| formula | symmetry | functional | formation energy [eV/atom] |
|---|---|---|---|
| FrRuF₆ | R3̄m | r²SCAN | -2.38 |
| Sr₃Ga₁₁ | Immm | r²SCAN | -0.40 |
| Ag₃ZnAl₄ | Pmn2₁ | r²SCAN | 0.02 |
| Tl3Ac2PuS6 | C2/m | r²SCAN+rVV10 | -1.65 |
| CaYbH₂Cl₂ | P4mm | r²SCAN | -1.72 |
| Ba₃CaP₂Br₂ | Cm | r²SCAN+rVV10 | -1.81 |
| PdAu₇In₄ | P1̄ | r²SCAN | -0.22 |
| Rb₃LiTh₂Te₆ | C2/m | r²SCAN+rVV10 | -1.42 |
| Y₄CoRh | C2/c | r²SCAN | -0.32 |
| MgNi2Zn2 | P4/mbm | r²SCAN | -0.18 |
| La₇SiBi₂N₂ | I4/mmm | r²SCAN+rVV10 | -1.14 |
| Re₂SCl₈ | C2/m | r²SCAN+rVV10 | -0.74 |